Rb2WClI3Br2 (space group Cm) by HSE06 hybrid DFT (remark: doubtful) -> calculated energy band gap 0.50 eV
La5GeSe4 (space group I4/m), neutral Ge on the Se site, 30 atoms per supercell by r2SCAN meta-GGA -> D(E) averaged from about 0.4 eV below to about 0.4 eV above E_F 0.417 states/eV per atom
GaGeSb (space group P-3m1), neutral Sb vacancy defect, 24-atom supercell, referenced to the pure elements by HSE06 hybrid DFT (remark: doubtful: it includes the strain energy of another functional's geometry) -> formation energy 2.49 eV
NaCaNi4In4 (space group P-1) by r2SCAN meta-GGA -> D(E) averaged from about 0.4 eV below to about 0.4 eV above E_F 0.592 states/eV per atom, shear modulus (VRH average) 25.45 GPa, Hill Young's modulus E_H 67.63 GPa, ΔE_mix vs. C2/m NaNi2In2 and C2/m CaNi2In2 -1.478 meV per atom, ν (Hill average) 0.329, v_L (polycrystal) 3.972 km/s
Au4Ag3CdIn (space group Cm) by SevenNet-l3i5 (machine-learned potential) -> mean atomic volume 18.8 Å^3/atom
Ge3SSeTe (space group Cm), (010) surface, 4.0 Å film by HSEsol -> calculated energy band gap 1.50 eV
Zr2NbRh (space group P4/mmm), (110)-oriented surface, film thickness 7.0 Å by HSE06 hybrid DFT -> D(E) averaged from about 0.2 eV below to about 0.2 eV above E_F 1.176 states/eV per atom
CaCr2B6 (space group Immm), substitutional Mo impurity at the Cr site, site fraction 1/6 by MS1 -> D(E) averaged from about 0.4 eV below to about 0.4 eV above E_F 0.391 states/eV per atom
RuIrCo4 (space group Amm2), (010)-oriented surface, film thickness 5.2 Å by HSE06 hybrid DFT -> calculated energy band gap 0.00 eV
RuNiSi (space group Pnma), (001)-oriented surface, film thickness 10.4 Å by r2SCAN meta-GGA -> work function φ 4.74 eV
Pt3Pd3Ge2Si (space group P-6), substitutional Ga impurity at the Si site, 25% Ga doping by r2SCAN meta-GGA -> a-axis length 6.535 Å, unit cell dimension c 3.685 Å, mean distance between the dopant and its 9 nearest neighbours 2.611 Å, relative change in volume per atom 0.358 %
CoPt2 (space group I41/amd), (001)-oriented surface, film thickness 22.9 Å by r2SCAN meta-GGA -> average nearest-neighbor distance 2.670 Å, vertical distance between the film's topmost and bottommost nuclei 21.19 Å, closest atom–atom distance 2.627 Å
Rb2HgGeSe4 (space group I-4), (100) surface, 15.5 Å film by r2SCAN meta-GGA -> ionization potential 5.48 eV
TiNi2Ga (space group P4/mmm), neutral Ga-on-Ni antisite, 32-atom cell, from the pure elements by r2SCAN+rVV10 -> formation energy 0.79 eV
CsSmS2 (space group R-3m) by PBEsol+D3(BJ)+U+SOC -> largest single-site spin moment (m_max) 4.922 Bohr magnetons, largest orbital moment magnitude on any atom 2.792 Bohr magnetons
NiPtO3 (space group R-3), (11-20)-oriented surface, film thickness 10.3 Å by r2SCAN meta-GGA (remark: not the ground state; doubtful: the gap is so narrow that the bands may be crossed or inverted) -> calculated energy band gap 0.10 eV
Bi4MoWO12 (space group Cm) by r2SCAN meta-GGA -> average nearest-neighbor distance around W (CN = 6) 1.935 Å, average nearest-neighbor distance around Mo (CN = 6) 1.938 Å
Y5ScN6 (space group C2/m), substitutional La impurity at the Y site (site 3 of 3), site fraction 1/15 by DFT (PBEsol) -> ΔE_sub 1.57 eV
HfPdSi (space group P21/m), (010)-oriented surface, film thickness 5.8 Å by DFT (PBEsol) -> work function φ 4.43 eV
Lu4B3C4 (space group P2/m) by r2SCAN meta-GGA -> D(E) averaged from about 0.4 eV below to about 0.4 eV above E_F 0.188 states/eV per atom
V3GaC2 (space group P63/mmc), neutral Ga vacancy, 48-atom cell, from the pure elements by HSE06 hybrid DFT (remark: doubtful: it includes the strain energy of another functional's geometry) -> formation energy 2.41 eV
Co2Ni2Ge3Si5 (space group Cm) by SG4 -> D(E) averaged from about 0.4 eV below to about 0.4 eV above E_F 0.247 states/eV per atom
Sr4Ir3PtSi4 (space group I-42m) by DFT (PBEsol) -> E_form -0.77 eV atom⁻¹
CaRhAl11 (space group P-1), neutral Al vacancy (next to 12 Al, 1 Ca and 1 Rh), 26-atom cell, from the pure elements by HSE06 hybrid DFT (remark: doubtful: it includes the strain energy of another functional's geometry) -> formation energy 0.83 eV